| Formula | Space group | Theory | Remark | E$_{form}$ [eV atom⁻¹] | measured |
|---|---|---|---|---|---|
| CrO6RbV | Imma, No. 74 | vdW-DF-C09 | doubtful: it includes the strain energy of another functional's geometry | -2.20 | - |
| trigonal GaSbBN$_3$ | No. 156 | DFT (LDA) | doubtful: it includes the strain energy of another functional's geometry | 0.31 | - |
| tetragonal Pb$_3$ZrTi$_2$O$_9$ | No. 123 | DFT-r2SCAN | - | -2.60 | - |
| WMo2Si6 | C222 | DFT-r2SCAN | - | -0.37 | - |
| cubic ZrO2 | Fm-3m | DFT-PBEsol | - | -3.48 | ZrO2 (baddeleyite, P21/c): formation enthalpy = -1097.5 kJ/mol (298.15 K) |
| orthorhombic Ba$_2$SrTi$_3$O$_9$ | No. 65 | revPBE | doubtful: it includes the strain energy of another functional's geometry | -2.87 | - |
| tetragonal ordered ZnS$_{0.5}$Se$_{0.5}$ | No. 115 | DFT-PBE | - | -0.76 | - |
| monoclinic ordered Ta$_{0.5}$Nb$_{0.5}$C | No. 8 | revPBE | doubtful: it includes the strain energy of another functional's geometry | -0.63 | - |